According to HSE06 hybrid DFT, Be1 In2 S4 (space group I-42m, #121) has a net moment of 0.00 μB per atom.
According to r2SCAN meta-GGA, Co2Be7Si2 (space group Pm) has a volume of 8.7 Å³ per atom.
At the r²SCAN+rVV10 level, Hf5 Te2 Zn1 (space group I4/mcm, #140) shows an energy of formation of -0.47 eV per atom.
According to r²SCAN+U, Ca1 Mn4 Ni3 O12 (space group Im-3, #204) has a density of 5.53 g/cm³ and an energy above competing phases of 94 meV/atom.